{"compound": "ordered Sc0.5In0.5N", "system": "thin (110)-oriented layer, approx. thickness: 9 Å, orientation: {100} (parent cubic basis), substitution: Ga for outermost Sc", "method": "GGA-PBE", "remark": "doubtful", "density of states within about 0.2 eV of the Fermi energy [states/eV per atom]": 0.067}
{"compound": "delta1-molybdenum mononitride", "method": "PW91", "remark": "doubtful: it includes the strain energy of another functional's geometry", "formation energy from the elements [eV/atom]": -0.37, "experiment": "MoN (phase not stated): formation enthalpy -70 kJ/mol, or -0.363 eV/atom"}